Compound, Space group, Theory, ΔEf [eV/atom]
ZrTi4N5, "R-3m, rhombohedral", PET-OMat-S (machine-learned potential), -1.76